Computed values

According to r2SCAN+U, Fe9F31 in Amm2, #38 has a ΔEf of -2.37 eV per atom.

At the r2SCAN meta-GGA level, Fe2MnSi in Fm-3m shows a ΔEf of -0.18 eV per atom.

As measured, Li2SiO3 (orthorhombic, Cmc21) has a formation enthalpy of -1649.5 kJ/mol (298.15 K). At the r2SCAN meta-GGA level, Li2SiO3 in C2/m shows a ΔEf of -2.66 eV per atom.

At the r2SCAN meta-GGA level, Ta3AgSi in P4bm, #100 shows a ΔEf of -0.27 eV per atom.

According to r2SCAN+rVV10, ScAlSe3 in C2/m, #12 has a ΔEf of -1.46 eV per atom.

At the r2SCAN meta-GGA level, Sr4Sn5W2O12 in R-3, #148 (spin-unpolarized) shows a ΔEf of -2.16 eV per atom.

At the r2SCAN meta-GGA level, CrRhSn2 in P4/mmm, #123 shows a ΔEf of -0.06 eV per atom.

According to r2SCAN+rVV10, CsBa3PbBi in Pmc21 has a ΔEf of -0.81 eV per atom.